First-principles data

t-zirconia, -0.75% strain applied along the [110] axis / PBEsol / minimum optical phonon frequency ω_min at the Γ point (imaginary modes negative): 121.5 cm^-1 / orientationally averaged electronic relative permittivity ε_r,∞: 5.591 / static refractive index n(0) averaged over directions: 2.365 [lab value: ZrO2 (tetragonal, P42/nmc): refractive index 2.05 (film, visible region, approximate); unstrained ZrO2 (tetragonal, P42/nmc): electronic permittivity 4.9 (orientation average)]
rhombohedral Zr3Si3N8 [R3, No. 146] / PET-OMAD-S (machine-learned potential) / minimum optical phonon frequency ω_min at the Γ point (imaginary modes negative): 116.6 cm^-1
hexagonal nickel magnesium silicide Ni4MgSi [P-6m2, No. 187] / SevenNet-l3i5 (machine-learned potential) / minimum optical phonon frequency ω_min at the Γ point (imaginary modes negative): -55.96 cm^-1
rock-salt zirconium nitride [Fm-3m, No. 225], biaxial ε_∥ = +4.5%, (110) plane / SevenNet-l3i5 (machine-learned potential) / minimum optical phonon frequency ω_min at the Γ point (imaginary modes negative): 326.1 cm^-1
α-tin monoxide [P4/nmm, No. 129], +3.6% biaxial strain in (001), no Poisson relaxation / PBE+D3(BJ) / minimum optical phonon frequency ω_min at the Γ point (imaginary modes negative): 100.2 cm^-1
graphite (carbon) [P6_3/mmc, No. 194], [1-100]–[11-20] shear strain: +1.12% / rVV10 / minimum optical phonon frequency ω_min at the Γ point (imaginary modes negative): 40.54 cm^-1
monoclinic iridium platinum nickel silicide IrPtNi6Si8 [Pm, No. 6] / PET-OMat-S (machine-learned potential) / minimum optical phonon frequency ω_min at the Γ point (imaginary modes negative): 74.07 cm^-1
orthorhombic ordered Sn0.5Ge0.5 [Pmma, No. 51] / PBE+D3(BJ) / minimum optical phonon frequency ω_min at the Γ point (imaginary modes negative): 44.55 cm^-1
tetragonal Zn3S2Te [I-4m2, No. 119] / r2SCAN / minimum optical phonon frequency ω_min at the Γ point (imaginary modes negative): 63.41 cm^-1
monoclinic Ga5AlNAs5 [Pm, No. 6] / PET-OMat-S (machine-learned potential) / minimum optical phonon frequency ω_min at the Γ point (imaginary modes negative): 50.33 cm^-1
monoclinic tungsten titanium ruthenium oxide WTiRu2O8 [P2/m, No. 10] / PET-MAD-S 1.6 (machine-learned potential) / minimum optical phonon frequency ω_min at the Γ point (imaginary modes negative): 81.48 cm^-1
rhombohedral intermetallic Mg2LaPt9 [R-3m, No. 166] / PET-OMat-S (machine-learned potential) / minimum optical phonon frequency ω_min at the Γ point (imaginary modes negative): 24.36 cm^-1
Na2PtO2 [Immm], -2.4% biaxial strain in the (001) plane / PBE / minimum optical phonon frequency ω_min at the Γ point (imaginary modes negative): 116.2 cm^-1
3C-gallium phosphide, biaxial ε_∥ = +1.6%, (001) plane / GFN1-xTB (tight binding) / minimum optical phonon frequency ω_min at the Γ point (imaginary modes negative): 290.6 cm^-1
trigonal Cd6S3SeTe2 [P3m1, No. 156] / PET-OMat-S (machine-learned potential) / minimum optical phonon frequency ω_min at the Γ point (imaginary modes negative): 10.46 cm^-1
tetragonal Hg3SSe2 [I-4m2, No. 119], fixed Cd3SSe2 cell / PBE / minimum optical phonon frequency ω_min at the Γ point (imaginary modes negative): 17.19 cm^-1